DFT results

HSE06 ΔSCF on r2SCAN+rVV10 geometries run on β-Si₃N₄(0001) surface with 6.0 NH₂ and 6.0 NH groups per nm², Cl atom (bonded to Hf; accepting an H bond from N; one of 3 alike) of intact adsorbed HfCl4, coverage 0.67 per nm² (remark: its lab check passed, but had no case like this) finished: Cl 2p3/2 XPS peak position on a binding-energy scale zeroed at the adsorbate-free surface's vacuum level and calibrated with one measured line = 203.50 eV
ωB97M-V//r2SCAN+rVV10 run on amorphous HfO2 with 6.7 OH per nm², reaction O-H* + HfCp2Me2 → O-Hf(C5H5)2Me* + CH4 (HfCp2Me2 = bis(cyclopentadienyl)dimethylhafnium) at a full inhibitor layer of aniline (bound by aniline + OH* → C6H6N* + H2O; 4.2 per nm²), less one molecule per cell,, 1.19 nm² cell (remark: not checked against measurements; a surface atom is drawn up, over an unknown barrier; one patch of a glass that a learned potential made) finished: energy of the adsorbed products relative to the separated reactants = -0.70 eV, reaction energy between isolated reactants and isolated products = -0.76 eV
r2SCAN+rVV10 run on epitaxial Re strained to the in-plane lattice of Zr(0001) (remark: this method missed its lab check on wetting; the slab's magnetism may be an artefact) finished: ΔE per atom for adding monolayer 1 from unstrained bulk metal (< 0 for wetting) = 1.50 eV, incremental formation energy per atom of layer 2 vs. unstrained bulk metal = 0.76 eV, incremental formation energy per atom of layer 3 vs. unstrained bulk metal = 1.00 eV, energy per unit area to cover the bare substrate with one monolayer taken from the bulk metal = 2.65 J/m^2, cohesive energy per atom of the first monolayer on the substrate, including film–substrate bonding, vs. free atoms (positive = bound) = 6.46 eV, first-monolayer subsurface energy relative to the surface overlayer, per atom (negative if burial is favoured) = -1.15 eV
DFT-LDA run on Y-doped wurtzite Al₀.₇₅Sc₀.₂₅N with Y on 16.7% of cation sites, stress-free, one quasi-random Al28Sc12Y8N48 cell, uniform polarization reversal through the layered hexagonal structure (remark: not checked against measurements) finished: polarization reversal barrier = 75.5 meV per formula unit, ΔE(reversed − initial), same dopant site occupancy = -1.2 meV per formula unit
DFT (PBEsol) run on rhodium aluminide (Pm-3m), N atoms randomly occupying interstitial sites, 6.1 per 100 lattice sites (remark: a cell changed shape, which a film might not allow; not fully relaxed) finished: root mean square deviation (RMSD) of atomic positions from the lattice sites = 0.16 Å, largest principal strain against the perfect crystal at equal volume (in any cell, uncertain by up to 2 points) = 3.4 %, mean coordination number (CN) of an interstitial with Al atoms = 2.4, mean coordination number (CN) of an interstitial with Rh atoms = 2.7
hybrid DFT (HSE06) run on CaF2 (Fm-3m), O on F's site next to a vacancy of Ca, in its lowest form at each charge (remark: not checked against measurements) finished: relaxation volume for q = -2, EF at the VBM = 20.8 Å^3, charge-state -2 relaxation volume, Fermi level pinned to the conduction band edge = -3.5 Å^3
r2SCAN-D4//ωB97X-D3(BJ) run on gaseous CH2=CF, name: 1-fluorovinyl radical (remark: this method's mean absolute error is over its lab check's limit) finished: EA_ad = 1.27 eV
HSE06 on r2SCAN geometries run on amorphous In-Zn-O with In:Zn = 1:1, Zn atom (neighbours O at 1.86, 1.93 and 2.12 Å; nearest metal In at 2.89 Å; 1.92 Å from the defect) at an O vacancy (charge +1; the missing O was bonded to 2 In and 2 Zn; nearest metals Zn at 1.9 Å, In at 2.0 Å, In at 2.1 Å, Zn at 2.3 Å and Zn at 3.1 Å) (remark: not checked against measurements; a learned potential made the glass; it may ionize in a larger cell; the isotropic part lacks core polarization; this form is never the stable one in HSE06) finished: A_iso(⁶⁷Zn) = 117 MHz, ⁶⁷Zn hyperfine principal value (smallest in magnitude) = 108 MHz, ⁶⁷Zn hyperfine principal value (intermediate in magnitude) = 112 MHz, largest-magnitude ⁶⁷Zn A-tensor principal component = 131 MHz
ωB97X-D3(BJ) run on gaseous In(O)Me, name: methyloxoindium finished: Hirshfeld charge of the indium atom = 0.67 e, Hirshfeld charge of the oxygen atom = -0.57 e, Hirshfeld partial charge on the methyl (Me) ligand = -0.09 e
CCSD(T)//ωB97X-D3(BJ) run on gaseous Si(SiH3), name: (silyl)silicon (remark: not checked against measurements) finished: vertical ionization energy = 7.78 eV, electron affinity at the fixed neutral geometry = 1.63 eV, EA_ad = 1.75 eV, VDE (anion) = 1.85 eV
HSE06 ΔSCF on r2SCAN geometries run on low-density a-InGaZnO₄ model with ρ = 4.75 g·cm⁻³, In atom (neighbours O at 2.05, 2.10, 2.26 and 2.40 Å; H at 1.76 Å; nearest metal Zn at 3.13 Å; 1.76 Å from the defect) at interstitial H (charge -1; as H on metal; nearest metals In at 1.8 Å, Ga at 2.7 Å, Zn at 2.8 Å, Ga at 3.1 Å and In at 3.3 Å) (remark: not checked against measurements; a learned potential made the glass; usually not the lowest form at this charge; without the cell's charged background, about 0.2 eV higher per unit of positive charge) finished: In 3d chemical shift in binding energy, referenced to the average of all In sites in the defect-free film = 0.14 eV
r2SCAN+rVV10 run on threefold-coordinated N with a dangling bond (bonded to three Ga) near the Al₂O₃/Al₀.₂₅Ga₀.₇₅N(0001) interface, 1.0 Å into the Al0.25Ga0.75N from interface 2, the N face, (000-1), of Al0.25Ga0.75N against Al2O3, total charge 0, reaction: N• + H2 → N-H + H (remark: one path at one site in one model; a doubtful saddle; no saddle lies above both ends; the start was held apart, and is no minimum; not checked against measurements) finished: activation energy of the forward reaction = 0.00 eV
rev-vdW-DF2//r2SCAN+rVV10 run on W(110)-(2×1)-O (0.5 ML, threefold hollow sites), reaction SiMe3(NMe2) → SiMe3* + NMe2* (SiMe3(NMe2) = (dimethylamino)trimethylsilane), 1.13 nm² cell (remark: not checked against measurements) finished: energy of the adsorbed products relative to the separated reactants = -1.27 eV
RPBE on r2SCAN geometries run on Ru atom inserted into amorphous Ir₄₅Ta₅₅, relaxed from the largest voids, mean over sites (remark: not checked against measurements; a learned potential made the glass) finished: formation energy with μ_Ru = E(bulk Ru) = -0.04 eV, E_sol(TS) of the lowest-barrier hop, ref. bulk Ru = 1.34 eV
LAK on r2SCAN geometries run on amorphous multicomponent oxide with In, Ga and Zn cations in a mole ratio of 1:4:1, O atom (neighbours Ga at 1.85 Å (which has 4 O), Ga at 1.91 Å (5 O), Ga at 2.05 Å (5 O); 2.34 Å from the defect) at an O vacancy (charge +2; the missing O was bonded to 1 In and 2 Ga; nearest metals Ga at 2.1 Å, Ga at 2.3 Å, Ga at 2.5 Å, In at 2.9 Å and Ga at 2.9 Å) (remark: such values missed their lab check; a learned potential made the glass) finished: ¹⁷O quadrupolar coupling constant C_Q = 5.40 MHz, electric field gradient asymmetry parameter = 0.22
DFT (r2SCAN) run on Nd-doped monoclinic ZrO₂ (P21/c) with Nd on 6.25% of cation sites and charge-compensating vacancies on 1.56% of O sites, stress-free, one quasi-random Zr30Nd2O63 cell finished: εr^S (static, mean) = 20.6, smallest principal value of εr^S (static) = 17.1, intermediate principal value of the clamped static dielectric tensor = 21.6, maximum principal value of the clamped static dielectric tensor (constant strain) = 23.0
HSE06 on r2SCAN+rVV10 geometries run on rock salt Al0.67Sc0.33N with La on 2.08% of the cation sites, stress-free, one quasi-random Al31Sc16LaN48 cell (remark: not checked against measurements) finished: valence band edge relative to the wurtzite VBM, with levels aligned at the anions = 1.25 eV, conduction band minimum relative to that of the wurtzite phase, anion-aligned = -0.86 eV
hybrid DFT (HSE06) run on amorphous indium gallium zinc oxide (In:Ga:Zn = 1:3:2 in atomic ratio) with interstitial oxygen, at a site where it rests at charge 0 as a peroxide ion, with O bonded to Ga at 1.87 Å, Zn at 2.06 Å, Zn at 2.44 Å, and O bonded to Zn at 1.94 Å, Zn at 1.99 Å (remark: a learned potential made the glass; not checked against measurements, and a related check on crystals missed; a single hole may be bound too weakly; one site in one model) finished: effective correlation energy U = -1.33 eV
optB88-vdW//rev-vdW-DF2 run on CH₂CHO adsorbed on the Cu (111) facet (remark: the same calculation in rev-vdW-DF2 missed its lab check) finished: formation energy E_f with respect to gaseous CH₄, H₂O and H₂ = 2.47 eV
HSE06 on r2SCAN+rVV10 geometries run on polar orthorhombic (Pca21) Hf₀.₅Zr₀.₅O₂ with Sr on 3.12% of the cation sites and compensating vacancies on 1.56% of the O sites, (111) film at -1% biaxial strain, one quasi-random Zr16Hf15SrO63 cell (remark: not checked against measurements) finished: theoretical E_gap (counting any defect levels) = 5.19 eV
rev-vdW-DF2//r2SCAN+rVV10 run on bare Ru(0001), reaction RuO4 → RuO3* + O* at a full inhibitor layer of trimethoxy(propyl)silane (bound by Si(nPr)(OMe)3 → SiC6H15O3* + ½ H2; 1.9 per nm²), 1.57 nm² cell (remark: not checked against measurements; its electronic state is in doubt) finished: energy of the adsorbed products relative to the separated reactants = -4.08 eV
DFT (PBEsol) run on CuAl2 (I4/mcm), randomly placed Al atoms on Cu sites, 11.9 per 100 lattice sites, or 36% of the Cu sites finished: density = 3.74 g/cc, volume dilatation referred to a perfect lattice of as many sites (uncertain by no less than 0.5 percentage points) = 6.7 %
r2SCAN+rVV10 run on epitaxial Ir strained to the in-plane lattice of Nb(100), 3 monolayers finished: work function = 4.64 eV, d_min(first layer–Nb_sub) = 2.68 Å, Bader charge per atom in the first layer = -0.89 e, abs(μ_spin) per atom (Hirshfeld, top layer) = 0.61 Bohr magnetons, top-layer εd relative to EF = -2.26 eV
ωB97X-D3(BJ) run on reaction GeCl₄(g) + SiH₂Cl₂(g) → GeCl₃SiHCl₂(g) + HCl(g) finished: reacting Ge-Cl bond length in reactant 1 = 2.11 Å, Mayer bond index for the Ge-Cl bond that reacts in the first reactant = 1.12, Hirshfeld stockholder charge of the first reactant's germanium atom = 0.42 e, reacting H-Si bond distance in reactant 2 = 1.47 Å, Mayer's bond order for the reacting hydrogen-silicon bond in the second-listed reactant = 0.94
ωB97M(2)//PBE0-D3(BJ) run on gas-phase reaction Mo(NEtMe)5 → Mo(NEtMe)4 + NEtMe (remark: not checked against measurements) finished: ΔH_diss(298 K) of the bond = 131.1 kJ mol⁻¹
r2SCAN+rVV10 run on wurtzite Al₀.₆₇Sc₀.₃₃N doped with Ca on 12.5% of cation sites and charge-compensated by vacancies on 4.17% of the N sites, stress-free, one quasi-random Al26Sc16Ca6N46 cell finished: density = 3.286 g/cc, effective frequency of polar phonons polarized perpendicular to c = 551 cm-1, effective polar optical phonon frequency parallel to the c axis = 396 cm-1
DLPNO-CCSD(T)/CBS//B3LYP-D4 plus ωB97M-V/SMD solvation run on aqueous cleavage of the Si-N bond of SiCl(OH)2-NHSiH3 (a cluster model of nitride with leftover Cl) by acid hydrolysis with H3O⁺, 3 further explicit waters, etchant at 1 mol/L, associative path (remark: this method missed its lab check) finished: ΔGPC relative to isolated reactants (T = 25 °C) = -26.0 kJ mol⁻¹
PBEsol ΔSCF on r2SCAN+rVV10 geometries run on bare RuAl(110), F atom (bonded to Mo, and to Ru of the surface) of intact adsorbed MoF6, coverage 1.00 per nm² (remark: its lab check passed, but had no case like this; partly dissociated, with a bond stretched by over 18%; at best metastable, as a reacted form is lower) finished: EB(F 1s) (EF = 0, calibrated to one experimental line) = 684.40 eV
r2SCAN+rVV10 with PBEsol's Born charges and ε∞ run on perovskite-structured LaScO₃, stress-free, space group Pnma, pseudocubic axes a ≤ b ≤ c, single domain at 0 K and fixed strain finished: static κ along the a axis = 29.8, b-axis static k value = 29.7, static permittivity εc = 29.7
optB88-vdW//r2SCAN+rVV10 run on amorphous Al2O3 with 7.2 OH per nm², reaction acetone → C3H5O* + H* (as an enolate), 1.11 nm² cell (remark: not checked against measurements; one patch of a glass that a learned potential made; other bonds change too; the slab has a lower form) finished: reaction energy from the separated reactants to the adsorbed products, with the surface annealed = -0.72 eV
r2SCAN ΔSCF on r2SCAN+rVV10 geometries run on Si(100)-(2×1) with the dangling bond of every dimer atom saturated by one H, Si atom (in C4H13N2Si; bonded to H and 2 N, and to Si of the surface) of the adsorbed product of the step Si-H* + SiH(NMe2)3 → Si-SiH(NMe2)2* + HNMe2, coverage 0.85 per nm² (remark: its lab check passed, but had no case like this; the product may have lower forms) finished: Si 2p3/2 XPS peak position on a binding-energy scale zeroed at the adsorbate-free surface's vacuum level and calibrated with one measured line = 104.98 eV, ΔBE(Si 2p3/2) vs. the substrate peak = 1.13 eV, initial-state contribution to the Si 2p3/2 core-level shift relative to the substrate peak = 0.02 eV, ΔBE_final(Si 2p3/2) vs. substrate peak = 1.11 eV
DFT (r2SCAN) run on gallium monoarsenide, B_Ga–O_As complex, charge -1 (remark: such values missed their lab check; one k-point can split like atoms by about 0.3 eV) finished: initial-state contribution to the As 3d XPS binding-energy shift from the pristine crystal, averaged over 2 atoms 2.9 Å from the defect centre = -0.12 eV, As 3d XPS binding energy shift from the pristine host (initial-state approximation, one atom 3.4 Å away from the defect center) = -0.76 eV, initial-state contribution to the As 3d XPS binding-energy shift from the pristine crystal, averaged over 2 atoms 3.7 Å from the defect centre = -0.21 eV, initial-state contribution to the As 3d XPS binding-energy shift from the pristine crystal, averaged over 2 atoms 3.9 Å from the defect centre = -0.16 eV, As 3d XPS binding energy shift from the pristine host (initial-state approximation, one atom 4.4 Å away from the defect center) = -0.04 eV, As 3d XPS binding energy shift from the pristine host (initial-state approximation, one atom 4.6 Å away from the defect center) = -0.19 eV